a-La₂Hf₂O₇, reaction Hf-O + NH3 → Hf-NH2 + H-O of one molecule with one Hf-O bond, at one 2.03 Å bond picked for a low transition state, with the attacked Hf bonded to 6 O, and the leaving O to 1 Hf and 3 La at angles of 87°, 95° and 96° to the bond by r²SCAN+rVV10 (remark: this method missed its lab check on reaction energies; a learned potential made the glass; other bonds change too; the search is unsure in glasses with a metal; the attacked bond doesn't fully break) => ΔG of reaction at 25 °C, 1 bar per gas 0.89 eV, ΔG of reaction at 400 °C, 1 bar per gas 1.54 eV, ΔG of reaction at 900 °C, 1 bar per gas 2.35 eV
a-GeS₂, reaction Ge-S + HCl → Ge-Cl + H-S of one molecule with one Ge-S bond, at one 2.15 Å bond picked for a low transition state, with the attacked Ge bonded to 3 S, and the leaving S to 2 Ge at an angle of 105° to the bond by r²SCAN+rVV10 (remark: this method missed its lab check on reaction energies; a learned potential made the glass; other bonds change too; the molecule splits at another bond first; includes a settling of the glass itself) => ΔG of reaction at 25 °C, 1 bar per gas -0.77 eV, ΔG of reaction at 400 °C, 1 bar per gas -0.24 eV, ΔG of reaction at 900 °C, 1 bar per gas 0.42 eV
organosilicate glass (SiCOH) with 25% of its bridges as Si-CH₂-Si (Si₃₂C₁₆O₄₈H₃₂ model), reaction Si-C + CH3OH → Si-OCH3 + H-C of one molecule with one Si-C bond, at one 1.85 Å bond picked as typical, with the attacked Si bonded to 2 O and 2 C, and the leaving C to 2 H and 2 Si at angles of 109°, 109° and 110° to the bond by r²SCAN+rVV10 (remark: this method missed its lab check on reaction energies; the glass is a bond-switching model) => ΔG of reaction at 25 °C, 1 bar per gas 0.70 eV, ΔG of reaction at 400 °C, 1 bar per gas 1.39 eV, ΔG of reaction at 900 °C, 1 bar per gas 2.27 eV
a-WO₃, reaction W-O + HCl → W-Cl + H-O of one molecule with one W-O bond, at one 1.69 Å bond picked as typical, with the attacked W bonded to 5 O, and the leaving O to 1 W by r²SCAN+rVV10 (remark: this method missed its lab check on reaction energies; a learned potential made the glass; its cells are open ones, with large voids; the search is unsure in glasses with a metal; the attacked bond doesn't fully break) => ΔG of reaction at 25 °C, 1 bar per gas 0.33 eV, ΔG of reaction at 400 °C, 1 bar per gas 0.91 eV, ΔG of reaction at 900 °C, 1 bar per gas 1.65 eV
a-La₂Si₂O₇, reaction La-O + H2 → La-H + H-O of one molecule with one La-O bond, at one 2.53 Å bond picked as typical, with the attacked La bonded to 8 O, and the leaving O to 4 La at angles of 93°, 103° and 111° to the bond by r²SCAN+rVV10 (remark: this method missed its lab check on reaction energies; a learned potential made the glass; other bonds change too; the search is unsure in glasses with a metal; counted from a lower form of the glass) => ΔG of reaction at 25 °C, 1 bar per gas 2.29 eV, ΔG of reaction at 400 °C, 1 bar per gas 2.79 eV, ΔG of reaction at 900 °C, 1 bar per gas 3.47 eV